[SevenNet-0 (machine-learned potential)] Rb2NaMnH6 (P-3m1, #164) (remark: without LO-TO splitting): highest phonon wavenumber at q = 0 (without LO–TO splitting) = 2194 cm^-1
[GFN1-xTB (tight binding)] ordered Zr0.25Ti0.75Se3 (Cm, #8), uniaxial [100] strain of +1%: N(E) within ~0.4 eV of EF = 0.615 states/eV per atom
[HSE06] strontium trisulfide (Aea2, #41), +1.2% (001) biaxial strain: calculated band gap = 2.2 eV
[PBEsol] Mn6CoNi (P-6m2, #187): lattice parameter along the a axis = 2.445 angstrom, c lattice constant = 15.79 angstrom, density ρ = 9.082 g/cc, mean NN distance = 2.403 angstrom
[HSE06] Ti2PtPdGa2 (P-6m2, #187) (remark: doubtful: it includes the strain energy of another functional's geometry): formation energy = -0.8 eV/atom
[PBEsol] SZO (Cmcm, #63), +1.8% shear, axes [100] and [001]: electron effective mass = 0.60 m_0
[PET-OMAD-S (machine-learned potential)] AgInSn (R3m, #160) (remark: doubtful: it relaxed to a cell whose proportions differ from the given one's by over 8%; without LO-TO splitting): highest phonon wavenumber at q = 0 (without LO–TO splitting) = 127 cm^-1
[HSE06] HfTa2W8 (C2/m, #12), uniaxial [001] strain of +1.5%: V/N = 17 Å³/atom
[PET-OMat-S (machine-learned potential)] Pb3Zn3S4Te2 (P3m1, #156): V/N = 30 Å³/atom
[r2SCAN] Ca2YRuO6 (C2/m, #12) (remark: not the ground state): total magnetic moment per atom = 0.3 μB/atom
[PBEsol] W2CoNiSi2 (R-3m): elastic constant C33 = 290.7 GPa, elastic constant C44 = 86.89 GPa, polycrystalline Poisson's ratio ν (Hill average) = 0.357, aggregate compressional wave velocity VP = 5.384 km s⁻¹, isotropic aggregate VS = 2.540 km s⁻¹, elastic Debye temperature θD = 349.8 K
[PBEsol] Pt5Ag3 (Amm2, #38), -0.5% (001) biaxial strain: V/N = 15 Å³/atom
[r2SCAN] Pd6NiAu (P4/mmm, #123), spins antiparallel between neighbouring (110) planes: N(E) within ~0.4 eV of EF = 1.295 states/eV per atom, highest spin magnetic moment among all atomic sites = 1.077 μB, energy with respect to the ferromagnetically initialized state = 103.4 meV per Ni atom
[PET-MAD-S 1.6 (machine-learned potential)] ScWMo4 (C2/m): bulk modulus = 181 GPa
[HSE06] ordered ZrIrIn0.5Al0.5 (P-6m2, #187): N(E) within ~0.2 eV of EF = 0.368 states/eV per atom
[PET-OMat-S (machine-learned potential)] Nb4HgAlC2 (P-6m2, #187): V/N = 15 Å³/atom